Computed values

When an In atom (bonded to 5 O and 1 H; to 6 O without the defect; 1.97 Å from the defect) at an O vacancy holding one H (charge +1; as H on metal; the missing O was bonded to 1 In and 2 Ga; nearest metals Ga at 1.9 Å, Ga at 2.1 Å, In at 2.3 Å, Zn at 2.8 Å and Zn at 3.1 Å) in amorphous InGaZnO4 is calculated with DFT-r2SCAN (remark: such values missed their lab check, which had only other elements; a learned potential made the glass; includes a lasting rearrangement of the glass), the quadrupole coupling C_Q of ¹¹⁵In is -87 MHz and the field-gradient asymmetry η is 0.75.